r2SCAN+rVV10 gives the band of the wag of SiH2 bonded to two Si (mixed with the bend of SiH bonded to Cl and two Si; one mode per cell) at the reacting site before the step Cl* + H* → HCl(g) (with one atom from each of two neighbouring top atoms that aren't dimerised (SiH-Cl and SiH-H); each site atom also has an outer H) on otherwise H-covered Si(001)-2×1 (2.4 nm² cell) (remark: not checked against measurements; this method's intensities are noisy on Si and Ge, and weak ones by twofold or more) an infrared intensity per cell for polarization perpendicular to the surface of 0.1 km/mol.
rev-vdW-DF2 predicts that the band of the bend of OH bonded to Si (mixed with the Si-O stretch of OH bonded to Si; the lower in wavenumber of 2 such; one mode per cell) at the reacting site before the step O-H* + HfBr4 → O-HfBr3* + HBr on low-cristobalite SiO2(101) (single-silanol coverage: 4.9 nm⁻²) (in-plane cell area of 1.6 nm²) (remark: not checked against measurements) has an infrared intensity per cell for polarization perpendicular to the surface of 200 km/mol.
rev-vdW-DF2 predicts that the band of the rock of CH3 bonded to Si (mixed with the antisymmetric Si-C stretch of CH3 bonded to Si; the 3rd highest in wavenumber of 3 such; 2 modes per cell) at the reacting site after the step O-H* + SiMe3(NMe2) → O-SiMe3* + HNMe2 on hydroxylated MgO(111), with 13.1 bridging OH per nm² (in-plane cell area of 0.9 nm²) (remark: not checked against measurements; the product may have lower forms) has an infrared intensity per cell for polarization perpendicular to the surface of 0.0 km/mol.
DFT (PBEsol) gives the band of the free N-H stretch of weakly hydrogen-bonded NH2 bonded to Si (one mode per cell) at the reacting site after the step N-HfCl3* + NH3 → N-HfCl2(NH2)* + HCl (earlier: HfCl4 binds at N-H and loses Cl as HCl) on β-Si3N4(0001) surface terminated with 6.0 NH2 and 6.0 NH per nm² (in-plane cell area of 1.5 nm²) (remark: not checked against measurements; the product may have lower forms; rough, from few k-points) an I_IR per cell (in-plane, x + y) of 39 km/mol.
DFT (PBEsol) gives the band of the rock of SiH2 bonded to Si (mixed with the wag of SiH2 bonded to Si; one mode per cell) at the reacting site after the step Si2H6(g) → Si2H5* + H* (at the two atoms of one dimer (bare Si and bare Si)) on clean Si0.75Ge0.25(001)-2×1 (in-plane cell area of 2.4 nm²) (remark: not checked against measurements; the product may have lower forms) an infrared intensity per cell for polarization perpendicular to the surface of 9.3 km/mol.
DFT (PBEsol) predicts that the band of the Hf-Cl stretch of Cl bonded to Hf (mixed with the skeletal bend at Hf bonded to seven O; 2 modes per cell) at the reacting site after the step O-HfCl3* + H2O → O-HfCl2(OH)* + HCl (earlier: HfCl4 binds at O-H and loses Cl as HCl) on hydroxylated monoclinic HfO2(-111), with 2.3 terminal OH and 2.3 bridging OH per nm² (1.3 nm² cell) (remark: not checked against measurements; the product may have lower forms; less sure, as it couples to atoms that were held) has an infrared intensity per cell for polarization perpendicular to the surface of 17 km/mol.
rev-vdW-DF2 predicts that the band of the in-plane vibration of H bonded to three W (the lower in wavenumber of 2 such; one mode per cell) at the reacting site before the step Cl* + H* → HCl (earlier: HCl dissociates at a bond to H) on uncovered (110) face of tungsten (in-plane cell area of 1.1 nm²) (remark: not checked against measurements) has an infrared intensity per cell for polarization perpendicular to the surface of 0.0 km/mol.
rev-vdW-DF2 predicts that the band of the Ge-H stretch of GeH bonded to three Ge (4 modes per cell) on SH/H-terminated Ge(100)-(2×1) (one of each per dimer, all SH on the same side of the dimer row) (in-plane cell area of 1.3 nm²) (remark: not checked against measurements) has an infrared intensity per cell for polarization perpendicular to the surface of 40 km/mol.